Sn5SbTe4 (space group I4/m)
functional: r²SCAN+rVV10
energy width ΔE of the hyperbolic window: 0.00 eV
avg. Im ε_inter for λ from 800 to 2500 nm: 38

tetragonal LaNi4P2 (space group P4_2/mnm)
functional: r²SCAN
energy width ΔE of the hyperbolic window: 0.00 eV
avg. Im ε_inter for λ from 800 to 2500 nm: 35

tetragonal SrCoGa (space group P4/nmm)
functional: r²SCAN+rVV10
energy width ΔE of the hyperbolic window: 0.00 eV
avg. Im ε_inter for λ from 800 to 2500 nm: 29

Y2Ir3AlSi4 (space group P-4m2)
functional: r²SCAN
energy width ΔE of the hyperbolic window: 0.00 eV
avg. Im ε_inter for λ from 800 to 2500 nm: 33